Calculated properties

Q: What does HSE06 on r2SCAN+rVV10 geometries give for HfO$_{2}$ (polar orthorhombic Pca2₁) doped with La on 6.25% of the cation sublattice and charge-balanced by vacancies on 1.56% of O sites ((001) film, -3% biaxial strain, Hf$_{30}$La$_{2}$O$_{63}$ SQS cell, homogeneous polarization switching via Pbcm with O crossing the cation planes)?
A: The computed E$_{g}$ (at the transition state) is 4.92 eV.

Task: estimate the hybrid DFT (HSE06) result for the beryllium–beryllium complex ($\mathrm{Be_{B}}$–$\mathrm{Be_{B}}$) in cubic boron nitride (minimum-energy configuration at every charge state) (remark: not checked against measurements).
Answer: shift of the defect formation energy on -1.5% hydrostatic volume change, q = -1, Fermi level pinned at the valence band maximum 207 meV, shift of the defect formation energy on +1.5% hydrostatic volume change, q = -1, Fermi level pinned at the valence band maximum -208 meV, formation energy shift for q = -1 at E$_{F}$ = E$_{V}$ under -2% in-plane biaxial strain on (001), energetically preferred orientation 143 meV, formation energy shift for q = -1 at E$_{F}$ = E$_{V}$ under +2% in-plane biaxial strain on (001), energetically preferred orientation -716 meV, ΔE$_{form}$ (-1% strain, uniaxial stress ∥ [110], q = -1, E$_{F}$ at VBM, most stable orientation) -44 meV and ΔE$_{form}$ (+1% strain, uniaxial stress ∥ [110], q = -1, E$_{F}$ at VBM, most stable orientation) -176 meV

Task: estimate the DFT-PBEsol result for a kink in the A step (close-packed, with a square microfacet) on the (111) surface of Pt [Fm-3m] (unreconstructed, from the vicinal (9 7 13) surface with kinks 6.9 Å apart and terraces 9.3 Å wide, mean over the Pt atoms with 10 neighbours within 3.32 Å).
Answer: displacement Δz from the ideal bulk site along the outward normal of the vicinal surface 0.18 Å, mean bond-length relaxation (d − d$_{bulk}$)/d$_{bulk}$ 0.7 % and centre of the occupied d band (ε$_{d}$ − E$_{F}$) -2.85 eV

Task: estimate the hybrid DFT (HSE06) result for the iron–fluorine complex ($\mathrm{Fe_{Ga}}$–$\mathrm{F_{O}}$) in β-gallia [No. 12] (charge +1, spin 5/2, on the O site with 3 Ga at a mean 1.91 Å and the Ga site with 6 O at a mean 2.00 Å, about C1 symmetry, nucleus: Fe with 5 O at 1.93 to 2.10 Å and 1 F at 2.19 Å, part of the defect and with the most spin).
Answer: site spin magnetisation (Voronoi-cell integration) 4.308 electrons, spin-up minus spin-down s occupation in the atom's PAW sphere 0.014 electrons, p contribution to the site's PAW-sphere spin magnetisation 0.024 electrons and N$_{d}$↑ − N$_{d}$↓ in the atom's PAW sphere 4.230 electrons

Task: estimate the r2SCAN+rVV10//rev-vdW-DF2 result for Co(iPr-amd)2 adsorbed on Si-terminated CoSi2(111) precovered with 4.0 CH3 per nm² (1.49 nm² cell, iPr-amd: N,N'-diisopropylacetamidinate) (remark: the same calculation in rev-vdW-DF2 missed its lab check on clean surfaces; may be bound too weakly, as this method favours another spin).
Answer: E$_{ads}$ (negative if bound) -0.93 eV

Q: What does hybrid DFT (HSE06) give for the nitrogen–fluorine complex ($\mathrm{N_{O}}$–$\mathrm{F_{O}}$) in ferroelectric orthorhombic hafnium dioxide (charge +1, spin 1/2, on the O site with 3 Hf at a mean 2.10 Å and the O site with 3 Hf at a mean 2.10 Å, about C1 symmetry, nucleus: F with 3 Hf at 2.13 to 2.34 Å, part of the defect, 2.86 Å from the atom with the most spin) (remark: the electron may be partly the host's own; in a test radical the isotropic part was over 25% off the all-electron value)?
A: The ¹⁹F isotropic hyperfine interaction A$_{iso}$ is -7.34 MHz and the anisotropic ¹⁹F hyperfine constant b (A∥ = a + 2b) is 1.86 MHz.

Q: What does HSE06-D3(BJ)//r2SCAN+rVV10 give for the reaction O-Mn(C5H5)* + NH3 → O-Mn(NH2)* + CpH (co-reactant's ligand exchange; following O-H* + MnCp2 → O-Mn(C5H5)* + CpH; the grafted Mn is bonded to one O and one OH of the surface) on low-cristobalite SiO$_{2}$(101) with 4.9 single silanol groups per square nanometre (A = 1.63 nm² per surface cell) (remark: not checked against measurements; the reference surface isn't in its lowest form)?
A: The E$_{ads}$ of the unreacted molecule (negative = bound) is -0.98 eV, the reaction energy ΔE, separated reactants → separated products is 0.51 eV, the E(adsorbed products) − E(separated reactants), before desorption is -0.12 eV and the desorption energy of the gas-phase product is 0.63 eV.

Q: What does a mean-field microkinetic model on r2SCAN+rVV10//rev-vdW-DF2 (worse than guessing on published processes) give for thermal ALD of ZrAl3 on Al-terminated D023-ZrAl3(110) from Zr(N(CH3)2)4, then Al(N(CH3)2)3, then H2 (doses: 10 Pa for 2 s then 100 Pa for 10 s then 100 Pa for 10 s, with 5 s purges) (remark: this model missed its lab check; growth from the precursor alone may be false; the model has no sink for the precursor's carbon, so any that stays limits growth; saturation is unsure, as dense layers rebuild the surface; growth, with solid AlN favoured; the co-reactant alone keeps depositing its own metal; not yet steady)?
A: The net Al atom uptake per ALD cycle at 300 °C is 0.52 atoms/nm² and the net Zr atom uptake per ALD cycle at 300 °C is 0.17 atoms/nm².